DFT (r2SCAN) predicts that ScZnCrO4 [Imma] has a calculated widest gap near the Fermi level of 2.519 eV and a calculated gap between filled and empty levels of 2.519 eV.